When anatase TiO2 with 1 Y for Ti and 1 interstitial Li in 8 formula units (lowest arrangement found, stress-free, space group P1, the ideal anatase cell's axes a ≤ b) is calculated with DFT (PBEsol) (remark: not checked against measurements; functionals give different space groups), the unit cell parameter a is 3.790 Å, the b-axis lattice constant is 3.870 Å, the cell parameter along the c axis is 9.963 Å, the cell volume divided by the number of formula units is 36.54 Å^3 and the max. cell-angle deviation from 90° is 0.2 deg.
When wurtzite Al0.67Sc0.33N with Ga on 16.7% of the cation sites ((0001) film at +1% biaxial strain, one quasi-random Al24Sc16Ga8N48 cell) is calculated with r2SCAN+rVV10 (remark: not checked against measurements), the a lattice parameter is 3.302 Å and the unit-cell edge c is 4.986 Å.
When polar orthorhombic HfO₂ (space group 29) with a cation-site Ce fraction of 37.5% (unstressed, disorder represented by a single Hf₂₀Ce₁₂O₆₄ quasirandom cell) is calculated with r2SCAN+rVV10 (remark: the polar phase is strongly distorted), the a lattice parameter is 5.338 Å, the b lattice parameter is 5.194 Å and the unit-cell edge c is 5.216 Å.
When wurtzite GaN with Be on 16.7% of the cation sites and Zr on 16.7% of the cation sites (stress-free, one quasi-random Ga32Be8Zr8N48 cell) is calculated with DFT (PBEsol) (remark: not checked against measurements), the a lattice parameter is 3.208 Å and the unit-cell edge c is 5.079 Å.